Within r2SCAN+rVV10, a bilayer of GaSe-type GaInS2 (S-Ga-In-S from the bottom) on ZrS2 in AbC AbbA stacking (sites lettered from the bottom, anions in capitals, strained to a common lattice) (remark: not checked against measurements) is found to have a valence band maximum relative to the vacuum above (at 0.21 of the way from Γ to K) of -6.757 eV, a share of the valence band maximum on layer 1 from the bottom of 13 %, a share of the valence band maximum on layer 2 from the bottom of 87 %, a conduction band minimum relative to the vacuum above (at M) of -5.678 eV, a share of the conduction band minimum on layer 1 from the bottom of 99 % and a share of the conduction band minimum on layer 2 from the bottom of 1 %. Within r2SCAN+rVV10//rev-vdW-DF2, the reaction Mo(NH3)Cp2* → MoCp2* + NH3* on Mo/N-terminated β-Mo2N(001) (remark: the same calculation in rev-vdW-DF2 missed its lab check; an adsorbate's ring lies on the surface, and has nearly left its metal; the barrier may be far too high, as the path may not begin at the reactant's lowest pose) is found to have an activation barrier from the adsorbed reactant of 0.63 eV. Within r2SCAN, CaO (Fm$\bar{3}$m) (in tension along [111], other stresses relaxed) (remark: on a k-mesh that may miss the band edges) is found to have a calculated band gap (at 0% tensile strain) of 4.20 eV, a calculated band gap (at 1% tensile strain) of 4.19 eV, a calculated band gap (at 2.5% tensile strain) of 4.16 eV, a calculated band gap (at 5% tensile strain) of 4.10 eV, a calculated band gap (at 7.5% tensile strain) of 4.03 eV and a calculated band gap (at 10% tensile strain) of 3.93 eV. Within r2SCAN, the polar Pca2₁ phase of HfO$_2$ with 6.25 cat.% La and compensating vacancies on 1.56% of O sites ((111) film at +1% biaxial strain, one quasi-random Hf30La2O63 cell, uniform polarization reversal with oxygen crossing the cation planes, through Pbcm) (remark: the same calculation in r2SCAN+rVV10 missed its lab check; real films switch at far lower fields) is found to have an intrinsic coercive field from the path's steepest slope (forward) of 19.2 MV/cm and an intrinsic coercive field from the path's steepest slope (backward) of 18.2 MV/cm. Within PBEsol, B diffusion along the bcc-W Σ13 (431)[$\bar{1}$11] symmetrical tilt grain boundary (remark: the same calculation in r2SCAN missed its lab check) is found to have an energy of the substitutional B above the most stable state of B there of 1.65 eV and an energy of the interstitial B above the most stable state of B there of 0.00 eV. N on O's site next to N on O's site in HfO2 (Pca21) (charge +3, spin 1/2, on the O site with 3 Hf at a mean 2.10 Å and the O site with 4 Hf at a mean 2.18 Å, about C1 symmetry, nucleus: O with 3 Hf at 2.04 to 2.16 Å, 2.62 Å from the atom with the most spin) was studied in r2SCAN on HSE06 geometries (remark: the electron may be partly the host's own), where its quadrupole coupling eQVzz/h of ¹⁷O equals 0.87 MHz and its net spin on the atom (in its Voronoi cell) equals 0.027 electrons. Within rev-vdW-DF2, the band of the antisymmetric C-H stretch of CH2 bonded to C and three Mo (one mode per cell) at the reacting site after the step ZnEt2 → ZnEt* + Et* on adsorbate-free Mo(110) (1.1 nm² cell) (remark: the product may have lower forms) is found to have a mean length of the stretching bonds of 1.136 Å. a short-circuited Mo(110)/wurtzite Al$_{0.67}$Sc$_{0.33}$N(0001)/Mo(110) capacitor (8 cation planes thick, ordered alloy with zigzag chains of the rarer cation, bcc Mo strained to fit the film, single domain, with Mg in place of all the outermost cations at its top interface, polarized toward the top interface) was studied in LDA on r2SCAN+rVV10 geometries (remark: not checked against measurements; an interface reacted), where its shift of the top interface's electron barrier from the stoichiometric interface's equals -0.42 eV. A C atom (in C12H28HfO4; bonded to 3 H and C; one of 8 alike) of reacted Hf(OiPr)4 (split into C9H21HfO3 (on O) and C3H7O (on Si)) on amorphous SiO$_2$ with a surface OH density of 4.1 nm⁻² (coverage 0.34 per nm²) was studied in r2SCAN+rVV10 (remark: one small patch, and a learned potential made the glass; the surface is metastable, as it has a lower form; other products may be lower), where its bond length C-H equals 1.09 Å, its bond length C-C equals 1.52 Å and its height above the adsorbate-free surface's top heavy atom equals 4.2 Å. Within HSE06-D3(BJ)//r2SCAN+rVV10 with a ωB97M-V cluster correction, the etch step (*Ge)2GeBr2 + HBr(g) → (*Ge)GeBr3 + *GeH (HBr breaking the Ge-Ge back bond; once the site has reacted with 1 HBr) on Ge(100)-2×1 with the dangling bond of every dimer atom saturated by one Br (1.28 nm² cell) (remark: not checked against measurements; includes the strain of a crowded layer) is found to have an adsorption energy before reaction (negative if bound) of -0.25 eV and a reaction energy (from the separated reactants to the product) of -0.21 eV. An O atom (bonded to 1 In and 2 Ga; to 2 In and 2 Ga without the defect; 2.48 Å from the defect) at interstitial H (charge -1; as a hydroxyl; nearest metals Ga at 2.4 Å, In at 2.4 Å, Ga at 2.5 Å, Zn at 2.6 Å and Ga at 2.7 Å) in a-In–Ga–Zn–O with cation ratio In:Ga:Zn = 1:4:1 was studied in r2SCAN (remark: such values missed their lab check; a learned potential made the glass; metals trap two of the electrons, and in HSE06 such forms are almost never as stable as charge +1), where its quadrupole coupling C_Q of ¹⁷O equals 4.91 MHz and its field-gradient asymmetry η equals 0.18. Within r2SCAN-D4//ωB97X-D3(BJ), the Cr(CO)$_5$⁻ + PF$_3$ channel of dissociative attachment to Cr(CO)$_5$(PF$_3$) in the gas phase (remark: not checked against measurements) is found to have a thermochemical threshold energy at 0 K of -0.62 eV.